rev-vdW-DF2 gives MoOI4* on Si-terminated t-MoSi2(112) (remark: the surface itself rearranges; some starts fell apart, so it may be short-lived) a d_min(Mo–Si), adsorbate Mo to surface Si of 2.52 Å, a shortest bond between an Mo atom of the adsorbate and an Mo atom of the surface of 3.34 Å, a d_min(I–Si), adsorbate I to surface Si of 2.57 Å, a d_min(O–Si), adsorbate O to surface Si of 1.68 Å, a longest molybdenum-iodine bond length in the adsorbate of 3.11 Å and a Mo-O bond length of the adsorbed species of 1.91 Å.

rev-vdW-DF2 gives MoCl2(ads) on Mo5Si3(110) with Si termination a d_min(Mo–Si), adsorbate Mo to surface Si of 2.36 Å, a shortest bond between an Mo atom of the adsorbate and an Mo atom of the surface of 2.80 Å, a d_min(Cl–Mo), adsorbate Cl to surface Mo of 2.50 Å and a Mo-Cl bond length of the adsorbed species of 2.59 Å.